{"compound": "amorphous SiO2 surface with 4.1 OH groups per nm²", "system": "band of the bend of OH bonded to Si (mixed with the motion of the slab's own bonds; Si-O stretch of OH bonded to Si; the 3rd highest in wavenumber of 4 such; one mode per cell) at the reacting site before the step O-H* + Hf(NEtMe)4 → O-Hf(NEtMe)3* + HNEtMe, 1.5 nm² cell", "method": "r2SCAN+rVV10", "remark": "one small patch, and a learned potential made the glass; less sure, as it couples to atoms that were held", "band composition (share of the assigned motion) [%]": 55}
{"compound": "otherwise H-saturated Si(110) surface", "system": "band of the rock of SiH3 bonded to Si (mixed with the rock of SiH2 bonded to two Si; 2 modes per cell) at the reacting site before the step Si2H5* → SiH* + SiH4(g) (at two bonded surface atoms (Si-Si2H5 and Si-H)), 1.3 nm² cell", "method": "r2SCAN+rVV10", "band composition (share of the assigned motion) [%]": 54}